Formula, Case, Theory, Remark, Result
a-La2O3, "reaction La-O + HF → La-F + H-O of one molecule with one La-O bond, at one 2.39 Å bond picked for a low transition state and for a low product, with the attacked La bonded to 6 O, and the leaving O to 3 La at angles of 105° and 106° to the bond, in the product", r2SCAN+rVV10, a learned potential made the glass; other bonds change too; the molecule falls apart with no barrier; the attacked bond doesn't fully break, d(La–O) between the attacked and leaving atoms 2.64 Å; internuclear distance r between the attacked lanthanum and the fluorine of the attacking molecule 2.59 Å; separation of the migrating hydrogen from the molecule-derived fluorine 2.58 Å; d(O_leaving–H_transferred) 0.99 Å
a-La2Si2O7, "reaction La-O + H2O → La-OH + H-O of one molecule with one La-O bond, at one 2.75 Å bond picked for a low transition state, with the attacked La bonded to 8 O, and the leaving O to 1 Si and 2 La at angles of 92° and 98° to the bond, in the product", r2SCAN+rVV10, a learned potential made the glass; other bonds change too; the attacked bond doesn't fully break; the product is barely a minimum, d(La–O) between the attacked and leaving atoms 3.18 Å; internuclear distance r between the attacked lanthanum and the oxygen of the attacking molecule 2.78 Å; separation of the migrating hydrogen from the molecule-derived oxygen 1.53 Å; d(O_leaving–H_transferred) 1.04 Å
a-LaAlO3, "reaction La-O + H2O → La-OH + H-O of one molecule with one La-O bond, at one 2.22 Å bond picked for a low transition state and for a low product, with the attacked La bonded to 6 O, and the leaving O to 3 La at angles of 118° and 127° to the bond, in the product", r2SCAN+rVV10, a learned potential made the glass; other bonds change too; the molecule falls apart with no barrier; the attacked bond doesn't fully break, d(La–O) between the attacked and leaving atoms 2.44 Å; internuclear distance r between the attacked lanthanum and the oxygen of the attacking molecule 2.39 Å; separation of the migrating hydrogen from the molecule-derived oxygen 2.86 Å; d(O_leaving–H_transferred) 0.99 Å